{"compound": "WIr3Ga2", "space_group": "P4/mmm, no. 123", "method": "r²SCAN", "worst-axis resistivity scaling figure of merit ρ0 × λ [×10⁻¹⁶ Ω m²]": 13.6}
{"compound": "LaPd4Cu", "space_group": "Cmmm, no. 65", "method": "r²SCAN", "worst-axis resistivity scaling figure of merit ρ0 × λ [×10⁻¹⁶ Ω m²]": 21.7}
{"compound": "La2AuZn4Ge3", "space_group": "P-4m2", "method": "r²SCAN", "worst-axis resistivity scaling figure of merit ρ0 × λ [×10⁻¹⁶ Ω m²]": 147}
{"compound": "Hf6CuSb2", "space_group": "P-62m, no. 189", "method": "r²SCAN", "worst-axis resistivity scaling figure of merit ρ0 × λ [×10⁻¹⁶ Ω m²]": 63.1}
{"compound": "BiZrS2", "space_group": "C2/c, no. 15", "method": "r²SCAN", "worst-axis resistivity scaling figure of merit ρ0 × λ [×10⁻¹⁶ Ω m²]": 21.5}
{"compound": "MgMn6As4", "space_group": "P-6m2", "method": "r²SCAN", "worst-axis resistivity scaling figure of merit ρ0 × λ [×10⁻¹⁶ Ω m²]": 51.1, "charge-current spin polarization Pj [%]": 21}
{"compound": "MgCo2Ga", "space_group": "P4/mmm, no. 123", "method": "r²SCAN", "worst-axis resistivity scaling figure of merit ρ0 × λ [×10⁻¹⁶ Ω m²]": 14.3}
{"compound": "V8Mo", "space_group": "I4/mmm", "method": "r²SCAN", "worst-axis resistivity scaling figure of merit ρ0 × λ [×10⁻¹⁶ Ω m²]": 11.0}
{"compound": "Ca6AlSb2", "space_group": "P-62m, no. 189", "method": "r2SCAN+rVV10", "worst-axis resistivity scaling figure of merit ρ0 × λ [×10⁻¹⁶ Ω m²]": 123, "charge-current spin polarization Pj [%]": 93}
{"compound": "Y3Cu2Sn4", "space_group": "C2/m, no. 12", "method": "r²SCAN", "worst-axis resistivity scaling figure of merit ρ0 × λ [×10⁻¹⁶ Ω m²]": 43.8}
{"compound": "La3ZnAl3", "space_group": "C2/m", "method": "r²SCAN", "worst-axis resistivity scaling figure of merit ρ0 × λ [×10⁻¹⁶ Ω m²]": 44.6, "charge-current spin polarization Pj [%]": 9}
{"compound": "LaMn2Al2C", "space_group": "P4/mmm, no. 123", "method": "r²SCAN", "worst-axis resistivity scaling figure of merit ρ0 × λ [×10⁻¹⁶ Ω m²]": 29.0}
{"compound": "Ta4BP", "space_group": "P4/mcc", "method": "r²SCAN", "worst-axis resistivity scaling figure of merit ρ0 × λ [×10⁻¹⁶ Ω m²]": 22.8}
{"compound": "Cr5Ni5Rh2", "space_group": "C2/m, no. 12", "method": "r²SCAN", "worst-axis resistivity scaling figure of merit ρ0 × λ [×10⁻¹⁶ Ω m²]": 25.3}
{"compound": "Pd6AuAl", "space_group": "P4/mmm, no. 123", "method": "r²SCAN", "worst-axis resistivity scaling figure of merit ρ0 × λ [×10⁻¹⁶ Ω m²]": 9.13}
{"compound": "AuSb3S", "space_group": "P21/m, no. 11", "method": "r2SCAN+rVV10", "worst-axis resistivity scaling figure of merit ρ0 × λ [×10⁻¹⁶ Ω m²]": 133}
{"compound": "Y4CBiSb", "space_group": "Cmcm, no. 63", "method": "r2SCAN+rVV10", "worst-axis resistivity scaling figure of merit ρ0 × λ [×10⁻¹⁶ Ω m²]": 26.3, "charge-current spin polarization Pj [%]": 21}
{"compound": "TiTa2AlC2", "space_group": "P63/mmc, no. 194", "method": "r²SCAN", "worst-axis resistivity scaling figure of merit ρ0 × λ [×10⁻¹⁶ Ω m²]": 47.3}
{"compound": "Ti5Sb3", "space_group": "Pnma, no. 62", "method": "r²SCAN", "worst-axis resistivity scaling figure of merit ρ0 × λ [×10⁻¹⁶ Ω m²]": 58.8}
{"compound": "orthorhombic Pt3Si", "method": "r²SCAN", "worst-axis resistivity scaling figure of merit ρ0 × λ [×10⁻¹⁶ Ω m²]": 35.3}
{"compound": "YCo2Si4", "space_group": "Pnma, no. 62", "method": "r²SCAN", "worst-axis resistivity scaling figure of merit ρ0 × λ [×10⁻¹⁶ Ω m²]": 84.1}
{"compound": "CoIr2Pd", "space_group": "R-3m, no. 166", "method": "r²SCAN", "worst-axis resistivity scaling figure of merit ρ0 × λ [×10⁻¹⁶ Ω m²]": 11.5}
{"compound": "CrGe2", "space_group": "Pnma, no. 62", "method": "r²SCAN", "worst-axis resistivity scaling figure of merit ρ0 × λ [×10⁻¹⁶ Ω m²]": 78.1}
{"compound": "SrZn2Sn2", "space_group": "I4/mmm", "method": "r²SCAN", "worst-axis resistivity scaling figure of merit ρ0 × λ [×10⁻¹⁶ Ω m²]": 69.4}